Sr2SeCl2 [P-3m1, #164]
functional: r2SCAN+rVV10
net spin moment: 0.00 μ_B/atom

Ag2GeS3 [Cmc2_1, #36]
functional: HSEsol
net spin moment: 0.00 μ_B/atom